Task: estimate the HSE result for AuAlS$_2$(101) [P4$_2$/m, No. 84] (8.3 Å film).
Answer: calculated band gap 3.66 eV